First-principles data

We ran r2SCAN+rVV10 on Cs2LiYI6 (space group Fm-3m) and found that its incompressibility is 18 GPa. When SmPtSi (space group I4_1md) is calculated with r2SCAN meta-GGA, the incompressibility is 128 GPa. We ran r2SCAN meta-GGA on LuPt2Si (space group Pnma) and found that its incompressibility is 170 GPa. When stannite Cu2MgSnS4 is calculated with r2SCAN meta-GGA, the incompressibility is 71 GPa. We ran r2SCAN meta-GGA on Pt4Si (space group P4/nmm) and found that its incompressibility is 242 GPa. We ran r2SCAN+rVV10 on KMgAs (space group P6_3/mmc) and found that its incompressibility is 29 GPa. We ran r2SCAN+rVV10 on Cs2SnF6 (space group P-3m1) and found that its incompressibility is 30 GPa.